Calculated properties

When interstitial N in diamond cubic Si (space group Fd-3m) (charge 0, Cs symmetry, local vibrational mode: the 4th highest of 4, mostly of atoms other than the defect's N) is calculated with DFT (r2SCAN), the kinetic energy fraction of the mode localized on a Si neighbor at 1.76 Å from the defect N is 0.17, the kinetic energy fraction of the mode localized on a Si neighbor at 1.78 Å from the defect N is 0.12 and the kinetic energy fraction of the mode localized on a Si neighbor at 1.73 Å from the defect N is 0.05. We ran DFT (r2SCAN) on a fluorine interstitial defect complexed with a boron substitutional on silicon in 4H-SiC (4H polytype, charge 0, Cs symmetry, local vibrational mode: the 3rd highest of 4, in a phonon gap) (remark: the structure may be metastable in r2SCAN) and found that its kinetic energy fraction of the mode localized on a C neighbor at 1.48 Å from the defect F is 0.23, its kinetic energy fraction of the mode localized on a C neighbor at 1.66 Å from the defect B is 0.17, its mode KE fraction on one C at 1.71 Å from defect B (higher of 2 values) is 0.09, its KE(defect B)/KE(mode) is 0.07, its fraction of the mode's kinetic energy on a C atom 1.71 Å from the defect's B atom (smaller fraction of 2 such atoms) is 0.06 and its KE(defect F)/KE(mode) is 0.05. When a tin substitutional on gallium complexed with a lithium substitutional on gallium in wurtzite GaN (space group P63mc) (charge 0, C1 symmetry, local vibrational mode: the highest of 5, mostly of atoms other than the defect's Li, in a phonon gap) is calculated with DFT (r2SCAN), the fraction of the mode's kinetic energy on one N atom 1.98 Å from the defect Li atom is 0.29, the fraction of the mode's kinetic energy on one N atom 1.99 Å from the defect Li atom is 0.28 and the fraction of the mode's kinetic energy on one N atom 1.97 Å from the defect Li atom is 0.20. When interstitial N next to interstitial N in monoclinic HfO2 (space group P21/c) (charge +4, Ci symmetry, local vibrational mode: the 4th highest of 5, shared by the defect's N and N) is calculated with DFT (r2SCAN), the proportion of the vibrational mode's kinetic energy carried by one atom of the defect's nitrogen pair is 0.27, the fraction of the mode's kinetic energy on the other of the two defect N atoms is 0.27, the proportion of the vibrational mode's kinetic energy carried by an O neighbour 1.41 Å away from the N of the defect (greater share of 2 such neighbours) is 0.10, the fraction of the mode's kinetic energy on an O atom 1.41 Å from the defect's N (smaller fraction of 2 such atoms) is 0.10, the proportion of the vibrational mode's kinetic energy carried by an O neighbour 1.42 Å away from the N of the defect (greater share of 2 such neighbours) is 0.08 and the fraction of the mode's kinetic energy on an O atom 1.42 Å from the defect's N (smaller fraction of 2 such atoms) is 0.08.